According to rev-vdW-DF2//r2SCAN+rVV10, the etch step (*Si)2SiF2 + HF(g) → (*Si)SiF3 + *SiH (HF breaking the Si-Si back bond; once the site has reacted with 1 F2) on mono-F-terminated Si(111), one F per top-layer Si (lateral cell area of 1.15 nm²) (remark: not checked against measurements; an adsorbed atom starts beneath the surface; other bonds change too) has a reaction energy from the separated reactants to the product of -1.03 eV.

According to RPBE//rev-vdW-DF2, the elementary step AlH₂(CH₂CHCH₂)* → AlH₂* + CH₂CHCH₂* on IrAl(110) with mixed Al/Ir termination (remark: this method puts whole depositions too far uphill; a bond is so stretched that an adsorbate may be little more than its pieces) has a Δ_rE for separately adsorbed species of -0.04 eV.

At the r2SCAN+rVV10//rev-vdW-DF2 level, the reaction CCCC* → 2 C2* on Ir(211) (remark: not checked against measurements) shows a Δ_rE for separately adsorbed species of -1.16 eV.

At the rev-vdW-DF2 level, the H-transfer step from adsorbed CCHCHCHO to the Ru(101̄1) surface, CCHCHCHO* → CCHCHCO* + H* (remark: not checked against measurements) shows a Δ_rE for separately adsorbed species of -0.43 eV.